First-principles data

Within HSE06 ΔSCF on r2SCAN+rVV10 geometries, an N atom (in C9H17N2Zr; bonded to 2 C and Zr; N-C 1.44 to 1.45 Å, N-Zr 2.05 Å) of reacted ZrCp(NMe2)3 (split into C9H17N2Zr (on O) and C2H6N (on Si)) on dehydrated a-SiO2 (strained, exposed Si sites, 1.4 free OH nm⁻²) (surface concentration Γ = 0.69 nm⁻²) (remark: not checked against measurements; one small patch, and a learned potential made the glass; the surface is metastable, as it has a lower form; other products may be lower) is found to have a N 1s core-level shift (CLS) referenced to N with 2 C and one Zr as bonded neighbors in an isolated ZrCp(NMe2)3 molecule of 0.31 eV.